Relaxed structures from a DFT study of Ga on Si's site near the interface of SiO2 on the polar faces of Al0.25Ga0.75N

They can include metastable forms and reference structures, such as a clean host or a free molecule. Learned potentials proposed many of the starting structures, and made any amorphous part.

A periodic cell (Al20Ga60H6N75O73Si32, charge +3), relaxed in r2SCAN:
266
Lattice="11.4786 0 0 -0.4415 11.4701 0 0.8757 -0.6175 24.9292" pbc="T T T"
N 2.296 8.835 0.444
N 8.491 7.176 0.493
N 4.622 11.061 0.594
N 9.399 4.155 0.696
N 3.294 5.714 0.724
N 0.155 6.444 0.706
N 5.417 7.931 0.685
N 6.239 4.9 0.75
N 7.779 10.32 0.849
N 1.88 0.412 0.87
N 10.37 1.128 0.94
N 7.221 1.903 0.873
N 4.126 2.692 0.948
N 1.03 3.394 0.858
N 10.749 9.558 0.853
Ga 10.287 7.71 1.229
Ga 4.088 9.295 1.214
Ga 3.741 0.843 1.311
Ga 11.152 4.7 1.338
Ga 8.033 5.411 1.258
Ga 1.914 7.033 1.263
Ga 7.214 8.511 1.305
Al 1.048 10.061 1.278
Ga 6.792 0.08 1.353
Ga 9.012 2.39 1.404
Ga 2.782 3.974 1.429
Al 5.015 6.18 1.382
Al 9.481 10.848 1.435
Al 0.594 1.654 1.454
Ga 5.905 3.171 1.491
N 10.271 7.724 3.22
N 4.101 9.229 3.223
N 1.094 9.987 3.207
N 6.772 0.089 3.312
N 3.722 0.857 3.291
N 0.62 1.645 3.329
N 11.167 4.696 3.296
N 8.032 5.452 3.253
N 5.001 6.221 3.284
N 1.967 7.016 3.257
N 7.154 8.486 3.264
N 9.438 10.797 3.319
N 8.972 2.406 3.361
N 5.906 3.207 3.41
N 2.805 4 3.366
Ga 1.947 0.325 3.873
Ga 10.32 1.122 3.926
Ga 4.119 2.656 3.942
Ga 1.03 3.439 3.941
Ga 9.389 4.214 3.922
Al 6.311 4.979 3.921
Al 3.256 5.754 3.909
Ga 0.164 6.49 3.874
Ga 8.511 7.227 3.892
Al 5.416 7.992 3.869
Al 2.378 8.762 3.881
Ga 10.779 9.502 3.861
Ga 7.657 10.272 3.917
Ga 4.569 11.016 3.917
Ga 7.203 1.875 3.964
N 1.932 0.347 5.831
N 6.316 4.977 5.822
N 3.22 5.765 5.82
N 5.402 8.033 5.789
N 2.393 8.746 5.812
N 10.762 9.521 5.825
N 10.311 1.114 5.878
N 7.189 1.843 5.912
N 4.112 2.659 5.888
N 0.992 3.449 5.883
N 9.438 4.218 5.886
N 0.179 6.463 5.86
N 8.517 7.253 5.855
N 7.62 10.312 5.891
N 4.595 11.011 5.889
Ga 8.971 2.405 6.449
Al 11.185 4.71 6.448
Al 1.921 6.998 6.432
Al 6.756 0.09 6.49
Ga 3.704 0.848 6.469
Ga 0.614 1.631 6.455
Ga 5.894 3.192 6.488
Ga 2.781 3.969 6.454
Ga 8.066 5.473 6.506
Ga 4.998 6.252 6.503
Ga 10.295 7.748 6.463
Ga 7.161 8.507 6.497
Al 4.123 9.261 6.462
Ga 1.051 10.031 6.459
Ga 9.423 10.784 6.45
N 11.19 4.672 8.346
N 1.917 6.978 8.345
N 6.761 0.111 8.396
N 3.681 0.896 8.42
N 0.638 1.578 8.417
N 8.983 2.379 8.392
N 2.804 3.924 8.401
N 10.265 7.777 8.423
N 4.15 9.239 8.38
N 1.049 10.099 8.416
N 9.433 10.766 8.425
N 5.873 3.222 8.451
N 8.025 5.45 8.464
N 5.043 6.242 8.502
N 7.115 8.479 8.47
Ga 10.318 1.107 8.949
Al 4.121 2.677 8.937
Ga 0.121 6.471 8.948
Al 1.971 0.362 9.034
Ga 7.206 1.906 9.043
Ga 1.038 3.381 9.035
Ga 9.414 4.186 8.987
Ga 3.256 5.698 9.043
Ga 2.352 8.783 8.984
Ga 7.641 10.273 9.025
Ga 4.552 11.042 9.034
Al 6.306 4.952 9.131
Ga 8.502 7.244 9.102
Ga 10.796 9.533 9.119
Al 5.387 8.007 9.152
N 4.093 2.753 10.783
N 2.037 0.424 10.919
N 10.301 1.014 10.907
N 9.436 4.108 10.894
N 0.127 6.481 10.884
N 2.282 8.732 10.915
N 7.655 10.259 10.934
N 7.286 1.919 11.017
N 0.973 3.26 10.994
N 3.163 5.725 11.04
N 4.534 11.03 11.022
N 6.305 4.93 11.091
N 8.499 7.236 11.058
N 5.278 8.072 11.123
N 10.809 9.55 11.096
Al 1.847 6.992 11.236
Ga 6.774 0.107 11.545
Ga 3.802 1.011 11.499
Al 9.051 2.389 11.535
Ga 11.198 4.645 11.51
Al 0.563 1.46 11.624
Ga 5.821 3.092 11.607
Ga 2.738 3.891 11.626
Ga 8.123 5.408 11.655
Ga 10.305 7.73 11.726
Ga 7.125 8.516 11.682
Al 3.879 9.359 11.674
Ga 9.38 10.724 11.659
Ga 4.947 6.224 11.805
Ga 1.089 10.226 11.816
O 10.113 2.127 12.937
O 0.579 0.263 12.989
O 5.069 1.963 13.021
O 2.655 9.837 13.128
H 2.711 3.744 13.166
O 11.414 5.09 13.242
O 7.006 0.014 13.31
O 8.716 5.066 13.331
H 10.394 7.797 13.277
O 7.26 8.853 13.464
O 5.042 6.02 13.615
O 9.04 10.785 13.634
Si 7.429 10.344 14.042
Ga 10.663 0.702 14.118
Si 10.105 5.077 14.17
O 3.337 7.738 14.503
Si 5.205 2.275 14.638
O 6.411 3.39 14.729
Si 3.02 9.31 14.677
Si 4.188 6.408 14.934
O 4.404 10.085 14.893
O 3.733 2.775 15.091
O 10.139 3.735 15.072
O 3.033 5.294 15.212
O 10.14 6.373 15.166
O 5.591 1.036 15.583
O 6.901 10.474 15.571
O 10.968 1.328 15.733
O 1.178 3.383 15.66
Si 2.726 3.823 15.814
O 7.777 5.565 15.825
O 1.917 9.518 15.827
Si 5.359 10.932 15.881
Si 11.155 2.904 16.042
Si 7.118 4.065 16.041
O 5.07 6.648 16.308
Si 8.977 6.613 16.27
O 8.719 8.223 16.436
O 10.951 9.651 16.618
O 8.129 3.01 16.727
O 5.904 4.308 17.083
Si 0.99 9.386 17.171
Si 9.504 9.364 17.318
O 3.025 3.826 17.375
O 4.853 10.563 17.358
O 10.624 3.195 17.553
Si 5.598 5.805 17.635
O 8.619 10.702 17.578
O 9.477 6.14 17.73
O 1.082 7.929 17.914
Si 9.078 2.984 18.059
O 1.458 10.53 18.236
O 6.943 6.295 18.445
Si 3.158 4.643 18.746
O 4.407 5.68 18.709
O 8.961 1.569 18.804
O 9.893 8.884 18.82
Si 5.384 -0.431 18.904
Si 8.498 0.033 18.9
Si 8.432 5.767 18.919
O 1.848 5.557 18.986
O 6.917 -0.019 19.101
O 4.494 0.914 19.111
O 8.547 4.152 19.065
Si 1.395 7.079 19.286
Si 1.686 -0.361 19.751
O 3.417 3.455 19.799
O 4.486 9.772 19.832
O 2.078 1.202 19.921
Si 3.562 1.87 20.047
O 2.613 7.85 20.023
Si 9.953 9.825 20.156
O 8.655 10.769 20.217
O 11.195 10.848 20.171
O 8.915 6.481 20.279
O 11.591 6.9 20.282
Si 3.278 9.143 20.723
O 2.168 10.318 20.821
Si 10.191 7.124 21.049
O 10.02 8.716 21.313
O 4.274 1.874 21.502
O 5.883 -0.2 22.075
O 3.647 8.706 22.26
Si 5.211 1.172 22.571
O 10.115 6.462 22.567
O 5.354 4.173 23.226
O 1.568 7.298 23.232
O 6.136 8.638 23.158
O 6.394 1.989 23.347
O 11.497 4.252 23.294
O 10.179 1.901 23.412
O 8.803 4.114 23.376
O 2.752 4.677 23.354
O 7.402 6.236 23.402
O 1.554 0.892 23.517
O 4.699 6.581 23.518
Si 2.687 8.387 23.547
Ga 6.018 10.37 23.542
O 8.202 -0.558 23.58
O 8.712 8.324 23.573
O 10.342 10.339 23.635
O 4.147 0.584 23.714
Ga 7.047 3.793 23.727
Ga 1.191 5.566 23.666
Si 8.965 6.74 23.674
O 1.957 9.852 23.691
Si 10.218 3.452 23.802
Si 6.156 7.233 23.834
Ga 11.286 0.584 23.866
Si 4.195 5.066 23.856
Si 2.708 -0.071 24.036
Si 8.863 9.851 24
H 8.084 1.252 24.776
H 1.932 2.767 24.76
H 11.57 9.035 24.761
H 5.089 2.118 24.864

A periodic cell (Al20Ga60H6N75O73Si32, charge +1), relaxed in r2SCAN:
266
Lattice="11.4786 0 0 -0.4415 11.4701 0 0.8757 -0.6175 24.9292" pbc="T T T"
N 8.486 7.176 0.501
N 2.288 8.84 0.455
N 4.618 11.064 0.592
N 9.394 4.155 0.701
N 3.285 5.719 0.729
N 0.15 6.447 0.715
N 5.414 7.934 0.693
N 6.231 4.895 0.758
N 1.869 0.415 0.877
N 10.364 1.132 0.944
N 7.218 1.904 0.881
N 1.022 3.394 0.863
N 10.744 9.565 0.857
N 7.778 10.325 0.852
N 4.124 2.698 0.961
Ga 10.283 7.714 1.238
Ga 4.085 9.301 1.216
Ga 3.736 0.848 1.308
Ga 11.144 4.702 1.347
Ga 8.021 5.407 1.259
Ga 1.91 7.034 1.27
Ga 7.21 8.516 1.311
Al 1.042 10.066 1.287
Ga 6.785 0.083 1.354
Ga 9.006 2.391 1.418
Ga 2.776 3.977 1.429
Al 5.01 6.177 1.381
Al 9.476 10.856 1.448
Al 0.584 1.655 1.468
Ga 5.902 3.17 1.505
N 10.266 7.728 3.224
N 4.097 9.23 3.225
N 1.09 9.988 3.212
N 6.77 0.091 3.314
N 3.719 0.858 3.291
N 0.615 1.647 3.339
N 11.161 4.696 3.3
N 8.028 5.454 3.256
N 4.996 6.224 3.286
N 1.962 7.018 3.263
N 7.15 8.491 3.268
N 9.436 10.802 3.328
N 8.968 2.408 3.372
N 5.903 3.208 3.422
N 2.799 4.003 3.367
Ga 1.944 0.33 3.878
Ga 10.315 1.126 3.943
Ga 4.112 2.659 3.941
Ga 1.024 3.443 3.947
Ga 9.384 4.217 3.931
Al 6.309 4.982 3.919
Al 3.251 5.755 3.91
Ga 0.156 6.49 3.878
Ga 8.507 7.23 3.894
Al 5.413 7.994 3.868
Al 2.374 8.764 3.882
Ga 10.773 9.506 3.87
Ga 7.654 10.277 3.924
Ga 4.566 11.022 3.915
Ga 7.2 1.876 3.972
N 1.934 0.345 5.833
N 6.313 4.982 5.819
N 3.218 5.764 5.818
N 5.402 8.035 5.788
N 2.393 8.745 5.811
N 10.761 9.521 5.83
N 10.309 1.118 5.903
N 7.185 1.845 5.922
N 4.106 2.66 5.887
N 0.989 3.449 5.887
N 9.434 4.221 5.895
N 0.176 6.46 5.862
N 8.514 7.257 5.854
N 7.621 10.315 5.897
N 4.597 11.01 5.888
Al 1.918 6.996 6.43
Al 6.756 0.089 6.488
Ga 3.705 0.847 6.467
Ga 0.625 1.631 6.454
Ga 8.964 2.412 6.452
Ga 5.885 3.198 6.48
Ga 2.775 3.969 6.457
Al 11.184 4.707 6.456
Ga 8.063 5.48 6.507
Ga 4.995 6.253 6.499
Ga 10.293 7.748 6.468
Ga 7.161 8.509 6.499
Al 4.124 9.262 6.457
Ga 1.049 10.03 6.457
Ga 9.423 10.776 6.463
N 11.193 4.67 8.347
N 1.919 6.977 8.337
N 6.757 0.11 8.393
N 3.685 0.895 8.418
N 0.643 1.577 8.437
N 8.969 2.395 8.424
N 5.862 3.234 8.443
N 2.799 3.921 8.4
N 10.263 7.782 8.421
N 4.152 9.24 8.376
N 1.051 10.097 8.414
N 8.018 5.461 8.464
N 5.042 6.245 8.497
N 7.117 8.488 8.47
N 9.436 10.791 8.458
Ga 10.319 1.129 8.834
Al 4.111 2.682 8.937
Ga 0.116 6.477 8.946
Al 1.98 0.353 9.023
Ga 7.169 1.908 9.016
Ga 9.415 4.218 8.98
Ga 3.255 5.694 9.039
Ga 2.353 8.778 8.967
Ga 7.635 10.279 9.027
Ga 4.554 11.04 9.033
Ga 1.038 3.389 9.059
Al 6.305 4.96 9.129
Ga 8.5 7.254 9.11
Al 5.391 8.008 9.141
Ga 10.794 9.532 9.121
N 4.09 2.738 10.777
N 2.067 0.387 10.903
N 9.431 4.144 10.888
N 0.143 6.468 10.872
N 2.294 8.722 10.901
N 7.65 10.259 10.938
N 7.238 1.92 10.991
N 0.985 3.245 11.012
N 3.17 5.719 11.03
N 4.554 11.018 11.036
N 6.304 4.935 11.092
N 8.509 7.247 11.062
N 5.283 8.062 11.114
N 10.822 9.546 11.094
N 10.299 1.033 11.213
Al 1.856 6.976 11.209
Al 8.946 2.466 11.411
Ga 3.826 1 11.482
Ga 11.216 4.648 11.504
Ga 6.79 0.102 11.562
Al 0.687 1.448 11.642
Ga 5.793 3.105 11.6
Ga 2.745 3.888 11.663
Ga 8.133 5.43 11.662
Ga 7.129 8.503 11.666
Al 3.897 9.336 11.658
Ga 9.367 10.635 11.677
Ga 4.945 6.215 11.795
Ga 10.332 7.709 11.75
Ga 1.122 10.171 11.764
O 10.141 1.836 12.599
O 0.716 0.266 13.038
O 5.074 1.962 13.032
O 2.684 9.785 13.126
H 2.795 3.755 13.181
O 11.395 5.097 13.238
O 7.124 0.081 13.322
H 10.459 7.799 13.28
O 8.683 5.097 13.353
O 7.213 8.87 13.453
O 5.029 6.029 13.616
O 9.099 10.683 13.675
Si 7.444 10.339 14.049
Ga 10.79 0.503 14.155
Si 10.084 5.062 14.158
Si 5.208 2.269 14.645
O 3.339 7.726 14.581
O 6.398 3.401 14.737
Si 3.035 9.3 14.684
O 4.41 10.095 14.896
O 10.123 3.647 14.955
Si 4.195 6.386 14.951
O 3.742 2.736 15.141
O 3.049 5.268 15.243
O 10.159 6.301 15.22
O 5.628 1.032 15.584
O 1.169 3.346 15.616
O 6.907 10.455 15.576
O 10.943 1.294 15.703
Si 2.715 3.792 15.814
O 1.923 9.54 15.829
O 7.771 5.553 15.878
Si 5.372 10.93 15.887
Si 11.13 2.887 15.97
Si 7.112 4.055 16.052
O 5.095 6.618 16.319
Si 8.995 6.584 16.291
O 8.742 8.202 16.44
O 10.96 9.658 16.613
O 8.123 2.986 16.718
O 5.902 4.272 17.109
Si 1.001 9.391 17.173
Si 9.516 9.347 17.317
O 2.959 3.794 17.388
O 4.862 10.566 17.363
O 10.617 3.183 17.49
Si 5.596 5.772 17.649
O 8.624 10.681 17.574
O 9.476 6.143 17.768
O 1.085 7.932 17.916
Si 9.088 2.967 18.034
O 1.46 10.537 18.24
O 6.929 6.257 18.485
Si 3.133 4.618 18.747
O 4.383 5.655 18.698
O 8.982 1.552 18.782
O 9.916 8.881 18.819
Si 5.392 -0.447 18.918
Si 8.508 0.019 18.895
Si 8.428 5.744 18.94
O 1.832 5.546 18.993
O 6.929 -0.035 19.103
O 4.506 0.897 19.136
O 8.565 4.126 19.056
Si 1.391 7.073 19.291
Si 1.703 -0.367 19.765
O 3.416 3.442 19.804
O 4.49 9.735 19.811
O 2.101 1.19 19.954
O 2.614 7.835 20.021
Si 3.589 1.863 20.086
Si 9.969 9.818 20.16
O 8.672 10.762 20.21
O 11.21 10.841 20.178
O 8.91 6.457 20.3
O 11.582 6.895 20.281
Si 3.293 9.122 20.729
O 2.182 10.295 20.817
Si 10.186 7.111 21.064
O 10.019 8.705 21.309
O 4.324 1.9 21.52
O 5.793 -0.247 22.081
O 3.649 8.671 22.255
Si 5.243 1.162 22.602
O 10.108 6.456 22.577
O 5.345 4.184 23.242
O 1.553 7.314 23.245
O 6.154 8.64 23.163
O 11.48 4.27 23.3
O 6.441 1.936 23.385
O 10.188 1.911 23.399
O 8.778 4.107 23.396
O 2.748 4.703 23.351
O 7.397 6.254 23.404
O 1.546 0.886 23.51
O 4.677 6.61 23.546
Ga 6.02 10.379 23.521
O 8.206 -0.56 23.575
O 8.738 8.328 23.579
Si 2.694 8.384 23.555
O 10.342 10.347 23.626
O 4.132 0.642 23.746
Ga 7.015 3.718 23.733
Ga 1.185 5.574 23.684
Si 8.955 6.741 23.685
O 1.993 9.864 23.68
Si 10.204 3.458 23.808
Si 6.148 7.238 23.842
Ga 11.279 0.592 23.887
Si 4.199 5.077 23.852
Si 2.712 -0.055 24.042
Si 8.867 9.857 24.005
H 8.062 1.26 24.784
H 1.924 2.762 24.766
H 11.562 9.045 24.765
H 5.096 2.126 24.877

A periodic cell (Al20Ga60H6N75O73Si32, charge -1), relaxed in r2SCAN:
266
Lattice="11.4786 0 0 -0.4415 11.4701 0 0.8757 -0.6175 24.9292" pbc="T T T"
N 2.265 8.832 0.422
N 8.459 7.172 0.485
N 4.584 11.047 0.564
N 9.365 4.149 0.657
N 6.208 4.885 0.725
N 3.262 5.709 0.692
N 0.124 6.437 0.669
N 5.39 7.918 0.662
N 1.835 0.402 0.844
N 7.185 1.893 0.843
N 0.997 3.385 0.822
N 10.716 9.551 0.814
N 7.742 10.309 0.812
N 10.335 1.127 0.905
N 4.094 2.69 0.937
Ga 7.995 5.397 1.242
Ga 1.883 7.02 1.243
Ga 10.257 7.7 1.216
Ga 4.058 9.284 1.199
Ga 6.753 0.074 1.328
Ga 3.703 0.839 1.287
Ga 11.117 4.691 1.313
Ga 7.179 8.503 1.295
Al 1.012 10.053 1.26
Al 0.554 1.649 1.437
Ga 8.971 2.384 1.382
Ga 2.748 3.969 1.408
Al 4.983 6.162 1.361
Al 9.445 10.844 1.403
Ga 5.872 3.16 1.482
N 7.989 5.435 3.222
N 1.93 6.999 3.225
N 10.231 7.704 3.184
N 7.111 8.47 3.235
N 4.063 9.212 3.195
N 1.059 9.97 3.168
N 6.727 0.079 3.272
N 3.685 0.846 3.258
N 0.584 1.637 3.295
N 8.927 2.397 3.319
N 2.767 3.991 3.336
N 11.127 4.681 3.254
N 4.962 6.205 3.259
N 9.396 10.781 3.272
N 5.866 3.197 3.389
Ga 1.907 0.316 3.85
Ga 10.736 9.486 3.829
Ga 10.275 1.112 3.894
Ga 7.163 1.863 3.947
Ga 4.079 2.647 3.931
Ga 0.99 3.431 3.923
Ga 9.351 4.199 3.906
Al 6.274 4.963 3.912
Al 3.216 5.738 3.9
Ga 0.123 6.469 3.86
Ga 8.47 7.208 3.873
Al 5.375 7.974 3.855
Al 2.336 8.745 3.858
Ga 7.61 10.261 3.888
Ga 4.527 11.008 3.9
N 1.89 0.325 5.786
N 10.26 1.095 5.817
N 0.953 3.441 5.844
N 9.399 4.202 5.847
N 6.273 4.955 5.804
N 3.179 5.745 5.801
N 0.143 6.436 5.827
N 8.468 7.226 5.816
N 5.353 8.007 5.762
N 2.351 8.721 5.774
N 10.719 9.487 5.763
N 7.556 10.289 5.832
N 7.139 1.824 5.876
N 4.069 2.644 5.867
N 4.546 10.99 5.862
Ga 0.56 1.617 6.415
Ga 8.93 2.384 6.434
Al 11.14 4.682 6.443
Al 1.879 6.977 6.426
Ga 10.249 7.719 6.433
Al 4.074 9.235 6.441
Ga 0.999 10.008 6.416
Ga 9.369 10.753 6.391
Al 6.713 0.075 6.465
Ga 3.651 0.833 6.454
Ga 5.855 3.168 6.495
Ga 2.732 3.948 6.461
Ga 8.031 5.445 6.504
Ga 4.956 6.226 6.505
Ga 7.118 8.485 6.475
N 0.579 1.576 8.33
N 8.933 2.368 8.344
N 11.146 4.646 8.32
N 1.877 6.967 8.328
N 9.353 10.718 8.301
N 6.706 0.099 8.357
N 3.621 0.882 8.4
N 2.765 3.905 8.398
N 7.984 5.413 8.448
N 10.211 7.726 8.365
N 7.063 8.445 8.429
N 4.091 9.209 8.352
N 0.982 10.075 8.357
N 5.833 3.2 8.452
N 5 6.213 8.493
Al 1.865 0.359 8.947
Ga 10.258 1.042 8.887
Al 4.081 2.669 8.948
Ga 0.066 6.443 8.94
Ga 0.978 3.351 9.045
Ga 9.379 4.146 9.006
Ga 2.283 8.78 8.978
Ga 10.69 9.504 9.02
Ga 7.587 10.249 8.973
Ga 4.507 11.014 8.99
Ga 7.194 1.884 9.054
Al 6.277 4.93 9.146
Ga 3.205 5.681 9.059
Ga 8.453 7.208 9.088
Al 5.344 7.985 9.134
N 10.236 0.978 10.747
N 1.878 0.429 10.815
N 4.079 2.698 10.804
N 9.414 4.086 10.913
N 11.57 6.467 10.853
N 2.194 8.768 10.928
N 7.564 10.236 10.878
N 7.306 1.888 11.024
N 0.947 3.262 10.985
N 8.46 7.195 11.028
N 10.671 9.512 10.963
N 4.458 11.003 10.969
N 6.284 4.915 11.104
N 3.124 5.727 11.052
N 5.244 8.05 11.089
Al 1.79 6.991 11.231
Ga 3.643 0.928 11.256
Ga 6.711 0.093 11.512
Al 9.164 2.319 11.526
Ga 11.18 4.642 11.536
Ga 9.306 10.754 11.509
Al 0.361 1.496 11.642
Ga 5.835 3.062 11.617
Ga 7.112 8.484 11.639
Ga 0.878 10.23 11.608
Ga 2.697 3.855 11.671
Ga 8.143 5.368 11.692
Ga 10.257 7.72 11.699
Al 3.856 9.317 11.689
Ga 4.926 6.209 11.799
O 0.533 0.13 12.911
O 10.336 2.192 12.895
O 5.305 2.143 13.138
H 2.785 3.735 13.193
H 10.444 7.854 13.218
O 2.964 9.532 13.234
O 6.772 -0.211 13.273
O 11.455 5.172 13.252
O 8.765 5.183 13.398
O 7.346 8.776 13.432
O 8.935 10.896 13.519
O 5.046 6.167 13.632
Ga 10.648 0.742 14.036
Si 7.406 10.291 13.962
Si 10.166 5.172 14.207
Si 5.403 2.367 14.726
Si 3.16 9.305 14.836
O 6.54 3.536 14.917
Si 4.349 6.381 15.069
O 3.563 7.782 15.091
O 3.907 2.732 15.238
O 10.268 3.89 15.195
O 10.213 6.479 15.215
O 4.343 10.313 15.181
O 3.184 5.26 15.275
O 7.001 10.435 15.532
O 5.906 1.145 15.659
O 11.009 1.36 15.66
O 1.321 3.332 15.685
O 1.867 9.556 15.805
Si 2.859 3.79 15.857
Si 11.258 2.92 16.017
Si 5.538 11.034 15.957
O 7.946 5.534 16.054
Si 7.31 4.034 16.241
O 5.335 6.434 16.394
Si 9.119 6.642 16.374
O 8.746 8.232 16.577
O 10.933 9.733 16.723
O 8.333 2.93 16.833
Si 1.002 9.443 17.172
O 3.136 3.836 17.433
O 6.168 4.184 17.393
Si 9.5 9.399 17.43
O 5.234 10.697 17.498
O 10.833 3.113 17.597
Si 5.794 5.709 17.788
O 9.671 6.212 17.84
O 8.569 10.7 17.752
O 1.094 7.992 17.95
Si 9.307 2.947 18.14
O 1.523 10.581 18.233
O 7.107 6.267 18.613
Si 3.258 4.674 18.781
O 4.545 5.667 18.807
O 9.937 8.907 18.919
Si 5.543 -0.338 19.035
O 9.169 1.569 18.963
O 1.964 5.625 18.96
Si 8.627 5.768 19.001
Si 8.587 0.075 19.099
O 8.804 4.155 19.122
O 4.568 0.96 19.169
Si 1.481 7.129 19.289
O 7.024 0.146 19.43
Si 1.772 -0.316 19.746
O 4.589 9.804 19.849
O 2.144 1.248 19.927
O 3.454 3.504 19.868
O 2.705 7.915 19.994
Si 3.625 1.918 20.097
Si 10.069 9.837 20.248
O 11.289 10.884 20.19
O 11.725 6.884 20.341
O 9.065 6.483 20.377
O 8.768 10.768 20.385
Si 3.369 9.192 20.731
O 2.264 10.371 20.81
Si 10.341 7.129 21.131
O 10.226 8.723 21.388
O 4.321 1.924 21.55
O 5.761 -0.252 22.091
O 3.67 8.708 22.264
Si 5.229 1.16 22.615
O 10.201 6.472 22.648
O 6.164 8.623 23.132
O 5.336 4.176 23.211
O 1.569 7.299 23.194
O 8.766 4.103 23.344
O 11.484 4.229 23.263
O 2.736 4.7 23.311
O 6.433 1.929 23.389
O 10.158 1.903 23.355
O 7.408 6.25 23.376
O 8.172 -0.569 23.542
O 1.521 0.875 23.468
O 4.677 6.598 23.505
O 8.736 8.325 23.522
Si 2.685 8.385 23.532
Ga 5.988 10.354 23.517
Ga 1.165 5.565 23.647
O 1.957 9.855 23.646
O 10.309 10.353 23.605
O 4.104 0.637 23.741
Ga 7.006 3.718 23.714
Si 8.964 6.744 23.675
Si 10.187 3.448 23.77
Si 4.186 5.068 23.819
Si 6.146 7.222 23.813
Ga 11.255 0.593 23.858
Si 2.682 -0.065 24.015
Si 8.835 9.851 23.972
H 8.016 1.25 24.747
H 1.903 2.758 24.725
H 11.54 9.023 24.722
H 5.066 2.124 24.855
